compound  space group  system  theory  remark  result
MgO  -  S-on-O substitution (SO), 1 × 10²⁰ neutral defects per cubic centimeter  HSE06 (partly with r2SCAN force constants) + T-matrix and Boltzmann transport  the same calculation in r2SCAN missed its lab check  mean phonon scattering rate at 2 THz due solely to defect-induced IFC changes 0.11 ns⁻¹; mean phonon scattering rate at 3 THz due solely to defect-induced IFC changes 0.79 ns⁻¹; mean phonon scattering rate at 4 THz due solely to defect-induced IFC changes 3.6 ns⁻¹; mean phonon scattering rate at 6 THz due solely to defect-induced IFC changes 49 ns⁻¹; mean phonon scattering rate at 8 THz due solely to defect-induced IFC changes 210 ns⁻¹; mean phonon scattering rate at 12 THz due solely to defect-induced IFC changes 190 ns⁻¹
InP  -  Y-on-In substitution (YIn), 1 × 10²⁰ neutral defects per cubic centimeter  PBEsol (partly with r2SCAN force constants) + T-matrix and Boltzmann transport  the same calculation in r2SCAN missed its lab check  mean phonon scattering rate at 0.5 THz due solely to defect-induced IFC changes 0.17 ns⁻¹; mean phonon scattering rate at 1 THz due solely to defect-induced IFC changes 5.4 ns⁻¹; mean phonon scattering rate at 1.5 THz due solely to defect-induced IFC changes 73 ns⁻¹; mean phonon scattering rate at 2 THz due solely to defect-induced IFC changes 36 ns⁻¹; mean phonon scattering rate at 3 THz due solely to defect-induced IFC changes 1.4 ns⁻¹
3C-SiC  F-43m  Zn on Si's site, neutral, 2 unpaired electrons, 1e20 defects/cm³  PBEsol (partly with r2SCAN force constants) + T-matrix and Boltzmann transport  the same calculation in r2SCAN missed its lab check; leaves out scattering by the defect's spin or reorientation; rough, as its spin state depends on the k-points  mean phonon scattering rate at 2 THz due solely to defect-induced IFC changes 0.91 ns⁻¹; mean phonon scattering rate at 3 THz due solely to defect-induced IFC changes 5.7 ns⁻¹; mean phonon scattering rate at 4 THz due solely to defect-induced IFC changes 25 ns⁻¹; mean phonon scattering rate at 6 THz due solely to defect-induced IFC changes 180 ns⁻¹; mean phonon scattering rate at 8 THz due solely to defect-induced IFC changes 140 ns⁻¹; mean phonon scattering rate at 12 THz due solely to defect-induced IFC changes 99 ns⁻¹
Ge  -  H at an interstitial site (H_{i}), 1E20 defects/cc, defect charge -1, free-carrier scattering off  PBEsol (partly with r2SCAN force constants) + T-matrix and Boltzmann transport  the same calculation in r2SCAN missed its lab check on dopants that give free carriers; from a small supercell, whose images affect the defect strongly; the host's gap nearly or wholly closes in this functional; sensitive to a small gap between the defect's levels  mean phonon scattering rate at 0.5 THz due solely to defect-induced IFC changes 0.025 ns⁻¹; mean phonon scattering rate at 1 THz due solely to defect-induced IFC changes 0.55 ns⁻¹; mean phonon scattering rate at 1.5 THz due solely to defect-induced IFC changes 14 ns⁻¹; mean phonon scattering rate at 2 THz due solely to defect-induced IFC changes 49 ns⁻¹; mean phonon scattering rate at 3 THz due solely to defect-induced IFC changes 30 ns⁻¹; mean phonon scattering rate at 4 THz due solely to defect-induced IFC changes 35 ns⁻¹
GaP  -  O-on-P substitution (OP), 1E20 defects/cc, defect charge -1, free-carrier scattering off  PBEsol (partly with r2SCAN force constants) + T-matrix and Boltzmann transport  the same calculation in r2SCAN missed its lab check on dopants that give free carriers; the defect's scattering is probably a little low; from a small supercell, whose images affect the defect strongly  mean phonon scattering rate at 0.5 THz due solely to defect-induced IFC changes 0.042 ns⁻¹; mean phonon scattering rate at 1 THz due solely to defect-induced IFC changes 0.83 ns⁻¹; mean phonon scattering rate at 1.5 THz due solely to defect-induced IFC changes 7.3 ns⁻¹; mean phonon scattering rate at 2 THz due solely to defect-induced IFC changes 82 ns⁻¹; mean phonon scattering rate at 3 THz due solely to defect-induced IFC changes 71 ns⁻¹
B3 AlP  -  O-on-P substitution (OP), q = -1, O relaxed off-site, no electron–phonon scattering, defect density 1e20 cm⁻³  HSE06 (partly with r2SCAN force constants) + T-matrix and Boltzmann transport  the same calculation in r2SCAN missed its lab check on dopants that give free carriers; the defect's scattering is probably a little low  mean phonon scattering rate at 1 THz due solely to defect-induced IFC changes 0.25 ns⁻¹; mean phonon scattering rate at 1.5 THz due solely to defect-induced IFC changes 1.5 ns⁻¹; mean phonon scattering rate at 2 THz due solely to defect-induced IFC changes 6.3 ns⁻¹; mean phonon scattering rate at 3 THz due solely to defect-induced IFC changes 80 ns⁻¹; mean phonon scattering rate at 4 THz due solely to defect-induced IFC changes 110 ns⁻¹; mean phonon scattering rate at 6 THz due solely to defect-induced IFC changes 150 ns⁻¹
AlN  -  Re-on-Al substitution (ReAl), 1 × 10²⁰ neutral defects per cubic centimeter  PBEsol (partly with r2SCAN force constants) + T-matrix and Boltzmann transport  the same calculation in r2SCAN missed its lab check  mean phonon scattering rate at 2 THz due solely to defect-induced IFC changes 0.72 ns⁻¹; mean phonon scattering rate at 3 THz due solely to defect-induced IFC changes 4.5 ns⁻¹; mean phonon scattering rate at 4 THz due solely to defect-induced IFC changes 20 ns⁻¹; mean phonon scattering rate at 6 THz due solely to defect-induced IFC changes 120 ns⁻¹; mean phonon scattering rate at 8 THz due solely to defect-induced IFC changes 80 ns⁻¹; mean phonon scattering rate at 12 THz due solely to defect-induced IFC changes 57 ns⁻¹
GaN  -  Cu at an interstitial site (Cu_{i}), 1E20 defects/cc, defect charge +1, free-carrier scattering off  HSE06 (partly with r2SCAN force constants) + T-matrix and Boltzmann transport  the same calculation in r2SCAN missed its lab check on dopants that give free carriers; the defect's scattering is probably a little low  mean phonon scattering rate at 1 THz due solely to defect-induced IFC changes 0.029 ns⁻¹; mean phonon scattering rate at 1.5 THz due solely to defect-induced IFC changes 0.18 ns⁻¹; mean phonon scattering rate at 2 THz due solely to defect-induced IFC changes 0.71 ns⁻¹; mean phonon scattering rate at 3 THz due solely to defect-induced IFC changes 6.4 ns⁻¹; mean phonon scattering rate at 4 THz due solely to defect-induced IFC changes 52 ns⁻¹; mean phonon scattering rate at 6 THz due solely to defect-induced IFC changes 96 ns⁻¹
BN  F-43m  Mg at an interstitial site (Mg_{i}), 1E20 defects/cc, defect charge +2, free-carrier scattering off  HSE06 (partly with r2SCAN force constants) + T-matrix and Boltzmann transport  the same calculation in r2SCAN missed its lab check on dopants that give free carriers; the defect's scattering is probably a little low; from a small supercell, whose images affect the defect strongly  mean phonon scattering rate at 3 THz due solely to defect-induced IFC changes 0.66 ns⁻¹; mean phonon scattering rate at 4 THz due solely to defect-induced IFC changes 2.2 ns⁻¹; mean phonon scattering rate at 6 THz due solely to defect-induced IFC changes 14 ns⁻¹; mean phonon scattering rate at 8 THz due solely to defect-induced IFC changes 58 ns⁻¹; mean phonon scattering rate at 12 THz due solely to defect-induced IFC changes 310 ns⁻¹; mean phonon scattering rate at 16 THz due solely to defect-induced IFC changes 180 ns⁻¹
AlAs  -  F-on-As substitution (FAs), q = +2, F relaxed off-site, no electron–phonon scattering, defect density 1e20 cm⁻³  HSE06 (partly with r2SCAN force constants) + T-matrix and Boltzmann transport  the same calculation in r2SCAN missed its lab check on dopants that give free carriers; the defect's scattering is probably a little low  mean phonon scattering rate at 0.5 THz due solely to defect-induced IFC changes 0.079 ns⁻¹; mean phonon scattering rate at 1 THz due solely to defect-induced IFC changes 1.6 ns⁻¹; mean phonon scattering rate at 1.5 THz due solely to defect-induced IFC changes 14 ns⁻¹; mean phonon scattering rate at 2 THz due solely to defect-induced IFC changes 120 ns⁻¹; mean phonon scattering rate at 3 THz due solely to defect-induced IFC changes 100 ns⁻¹; mean phonon scattering rate at 4 THz due solely to defect-induced IFC changes 110 ns⁻¹
GaAs  -  O-on-As substitution (OAs), neutral charge state, spin S = 1/2, off-site relaxation of oxygen, concentration 1x10^20 cm^-3  PBEsol (partly with r2SCAN force constants) + T-matrix and Boltzmann transport  the same calculation in r2SCAN missed its lab check; leaves out scattering by the defect's spin or reorientation; rough, as it relaxed to another structure than r2SCAN's; that move may be an artifact of one k-point  mean phonon scattering rate at 0.5 THz due solely to defect-induced IFC changes 0.059 ns⁻¹; mean phonon scattering rate at 1 THz due solely to defect-induced IFC changes 1.4 ns⁻¹; mean phonon scattering rate at 1.5 THz due solely to defect-induced IFC changes 13 ns⁻¹; mean phonon scattering rate at 2 THz due solely to defect-induced IFC changes 43 ns⁻¹; mean phonon scattering rate at 3 THz due solely to defect-induced IFC changes 52 ns⁻¹; mean phonon scattering rate at 4 THz due solely to defect-induced IFC changes 86 ns⁻¹
α-Ga2O3  R-3c  In on Ga's site, neutral, 1e20 defects/cm³  r2SCAN + T-matrix and Boltzmann transport  this method missed its lab check  mean phonon scattering rate at 1.5 THz due solely to defect-induced IFC changes 0.14 ns⁻¹; mean phonon scattering rate at 2 THz due solely to defect-induced IFC changes 0.47 ns⁻¹; mean phonon scattering rate at 3 THz due solely to defect-induced IFC changes 3.4 ns⁻¹; mean phonon scattering rate at 4 THz due solely to defect-induced IFC changes 18 ns⁻¹; mean phonon scattering rate at 6 THz due solely to defect-induced IFC changes 10 ns⁻¹; mean phonon scattering rate at 8 THz due solely to defect-induced IFC changes 27 ns⁻¹
β-Si3N4  -  H at an interstitial site (H_{i}), 1E20 defects/cc, defect charge -1, free-carrier scattering off  r2SCAN + T-matrix and Boltzmann transport  this method missed its lab check on dopants that give free carriers; the defect's scattering is probably a little low; this method makes the pure crystal's conductivity far too high  mean phonon scattering rate at 2 THz due solely to defect-induced IFC changes 0.31 ns⁻¹; mean phonon scattering rate at 3 THz due solely to defect-induced IFC changes 3.0 ns⁻¹; mean phonon scattering rate at 4 THz due solely to defect-induced IFC changes 4.5 ns⁻¹; mean phonon scattering rate at 6 THz due solely to defect-induced IFC changes 33 ns⁻¹; mean phonon scattering rate at 8 THz due solely to defect-induced IFC changes 63 ns⁻¹; mean phonon scattering rate at 12 THz due solely to defect-induced IFC changes 78 ns⁻¹
C  Fd-3m  Gd on C's site, charge -1, no free-carrier scattering, 1e20 defects/cm³  HSE06 (partly with r2SCAN force constants) + T-matrix and Boltzmann transport  the same calculation in r2SCAN missed its lab check on dopants that give free carriers; from a small supercell, whose images affect the defect strongly  mean phonon scattering rate at 4 THz due solely to defect-induced IFC changes 5.0 ns⁻¹; mean phonon scattering rate at 6 THz due solely to defect-induced IFC changes 59 ns⁻¹; mean phonon scattering rate at 8 THz due solely to defect-induced IFC changes 810 ns⁻¹; mean phonon scattering rate at 12 THz due solely to defect-induced IFC changes 140 ns⁻¹; mean phonon scattering rate at 16 THz due solely to defect-induced IFC changes 170 ns⁻¹; mean phonon scattering rate at 24 THz due solely to defect-induced IFC changes 140 ns⁻¹
c-BAs  -  Mo-on-B substitution (MoB), defect charge +1, spin moment 2 μ_B, concentration 1·10²⁰ cm⁻³, neglecting scattering by free electrons and holes  HSE06 (partly with r2SCAN force constants) + T-matrix and Boltzmann transport  the same calculation in r2SCAN missed its lab check on dopants that give free carriers; leaves out scattering by the defect's spin or reorientation; from a small supercell, whose images affect the defect strongly  mean phonon scattering rate at 1.5 THz due solely to defect-induced IFC changes 0.93 ns⁻¹; mean phonon scattering rate at 2 THz due solely to defect-induced IFC changes 3.7 ns⁻¹; mean phonon scattering rate at 3 THz due solely to defect-induced IFC changes 110 ns⁻¹; mean phonon scattering rate at 4 THz due solely to defect-induced IFC changes 120 ns⁻¹; mean phonon scattering rate at 6 THz due solely to defect-induced IFC changes 84 ns⁻¹; mean phonon scattering rate at 8 THz due solely to defect-induced IFC changes 46 ns⁻¹
alpha-BeO  -  Zn-on-Be substitution (ZnBe), 1 × 10²⁰ neutral defects per cubic centimeter  PBEsol (partly with r2SCAN force constants) + T-matrix and Boltzmann transport  the same calculation in r2SCAN missed its lab check  mean phonon scattering rate at 3 THz due solely to defect-induced IFC changes 0.34 ns⁻¹; mean phonon scattering rate at 4 THz due solely to defect-induced IFC changes 1.3 ns⁻¹; mean phonon scattering rate at 6 THz due solely to defect-induced IFC changes 12 ns⁻¹; mean phonon scattering rate at 8 THz due solely to defect-induced IFC changes 94 ns⁻¹; mean phonon scattering rate at 12 THz due solely to defect-induced IFC changes 64 ns⁻¹; mean phonon scattering rate at 16 THz due solely to defect-induced IFC changes 39 ns⁻¹
bixbyite In2O3  Ia-3  C-on-O substitution (CO), charge state +4, off-site C (interstitial–vacancy-like), free-carrier scattering neglected, defect concentration 1×10²⁰ cm⁻³  PBEsol (partly with r2SCAN force constants) + T-matrix and Boltzmann transport  the same calculation in r2SCAN missed its lab check on dopants that give free carriers; the defect's scattering is probably a little low; the change in the bonds probably reaches beyond the atoms calculated; rough, as an atom is too loosely held to be harmonic  mean phonon scattering rate at 0.5 THz due solely to defect-induced IFC changes 0.36 ns⁻¹; mean phonon scattering rate at 1 THz due solely to defect-induced IFC changes 6.0 ns⁻¹; mean phonon scattering rate at 1.5 THz due solely to defect-induced IFC changes 34 ns⁻¹; mean phonon scattering rate at 2 THz due solely to defect-induced IFC changes 120 ns⁻¹; mean phonon scattering rate at 3 THz due solely to defect-induced IFC changes 170 ns⁻¹; mean phonon scattering rate at 4 THz due solely to defect-induced IFC changes 150 ns⁻¹
Si  -  H at an interstitial site (H_{i}), 1E20 defects/cc, defect charge +1, free-carrier scattering off  PBEsol (partly with r2SCAN force constants) + T-matrix and Boltzmann transport  the same calculation in r2SCAN missed its lab check on dopants that give free carriers; rough, as an atom is too loosely held to be harmonic; rough, as it relaxed to another structure than r2SCAN's; that move may be an artifact of one k-point; rough, as its distortion may be an artifact of one k-point  mean phonon scattering rate at 1 THz due solely to defect-induced IFC changes 0.040 ns⁻¹; mean phonon scattering rate at 1.5 THz due solely to defect-induced IFC changes 0.23 ns⁻¹; mean phonon scattering rate at 2 THz due solely to defect-induced IFC changes 1.0 ns⁻¹; mean phonon scattering rate at 3 THz due solely to defect-induced IFC changes 73 ns⁻¹; mean phonon scattering rate at 4 THz due solely to defect-induced IFC changes 51 ns⁻¹; mean phonon scattering rate at 6 THz due solely to defect-induced IFC changes 35 ns⁻¹
wurtzite ZnO  P63mc  Mg on Zn's site, neutral, 1e20 defects/cm³  r2SCAN + T-matrix and Boltzmann transport  this method missed its lab check; the longest shear waves are probably too slow  mean phonon scattering rate at 0.5 THz due solely to defect-induced IFC changes 0.0020 ns⁻¹; mean phonon scattering rate at 1 THz due solely to defect-induced IFC changes 0.021 ns⁻¹
α-Al2O3  R-3c  Sn on Al's site, charge +1, no free-carrier scattering, 1e20 defects/cm³  HSE06 (partly with r2SCAN force constants) + T-matrix and Boltzmann transport  the same calculation in r2SCAN missed its lab check on dopants that give free carriers; the defect's scattering is probably a little low  mean phonon scattering rate at 2 THz due solely to defect-induced IFC changes 0.12 ns⁻¹; mean phonon scattering rate at 3 THz due solely to defect-induced IFC changes 0.67 ns⁻¹; mean phonon scattering rate at 4 THz due solely to defect-induced IFC changes 2.4 ns⁻¹; mean phonon scattering rate at 6 THz due solely to defect-induced IFC changes 17 ns⁻¹; mean phonon scattering rate at 8 THz due solely to defect-induced IFC changes 54 ns⁻¹; mean phonon scattering rate at 12 THz due solely to defect-induced IFC changes 100 ns⁻¹
AlSb  -  O-on-Sb substitution (OSb), q = -1, O relaxed off-site, no electron–phonon scattering, defect density 1e20 cm⁻³  HSE06 (partly with r2SCAN force constants) + T-matrix and Boltzmann transport  the same calculation in r2SCAN missed its lab check on dopants that give free carriers; the defect's scattering is probably a little low  mean phonon scattering rate at 0.5 THz due solely to defect-induced IFC changes 1.2 ns⁻¹; mean phonon scattering rate at 1 THz due solely to defect-induced IFC changes 58 ns⁻¹; mean phonon scattering rate at 1.5 THz due solely to defect-induced IFC changes 75 ns⁻¹; mean phonon scattering rate at 2 THz due solely to defect-induced IFC changes 72 ns⁻¹; mean phonon scattering rate at 3 THz due solely to defect-induced IFC changes 110 ns⁻¹
rutile SnO2  -  Zn-on-Sn substitution (ZnSn), 1E20 defects/cc, defect charge -2, free-carrier scattering off  PBEsol (partly with r2SCAN force constants) + T-matrix and Boltzmann transport  the same calculation in r2SCAN missed its lab check on dopants that give free carriers; the defect's scattering is probably a little low; the change in the bonds probably reaches beyond the atoms calculated  mean phonon scattering rate at 1.5 THz due solely to defect-induced IFC changes 0.93 ns⁻¹; mean phonon scattering rate at 2 THz due solely to defect-induced IFC changes 4.8 ns⁻¹; mean phonon scattering rate at 3 THz due solely to defect-induced IFC changes 61 ns⁻¹; mean phonon scattering rate at 4 THz due solely to defect-induced IFC changes 68 ns⁻¹; mean phonon scattering rate at 6 THz due solely to defect-induced IFC changes 98 ns⁻¹; mean phonon scattering rate at 8 THz due solely to defect-induced IFC changes 76 ns⁻¹
ZnInGaO4  R3m  Al-on-Ga substitution (AlGa), ordered approximant, 1×10²⁶ neutral defects/m³  HSE06 (partly with r2SCAN force constants) + T-matrix and Boltzmann transport  the same calculation in r2SCAN missed its lab check; the real, disordered material conducts heat much less well  mean phonon scattering rate at 0.5 THz due solely to defect-induced IFC changes 0.00045 ns⁻¹; mean phonon scattering rate at 1 THz due solely to defect-induced IFC changes 0.0069 ns⁻¹; mean phonon scattering rate at 1.5 THz due solely to defect-induced IFC changes 0.037 ns⁻¹; mean phonon scattering rate at 2 THz due solely to defect-induced IFC changes 0.15 ns⁻¹; mean phonon scattering rate at 3 THz due solely to defect-induced IFC changes 4.4 ns⁻¹; mean phonon scattering rate at 4 THz due solely to defect-induced IFC changes 1.2 ns⁻¹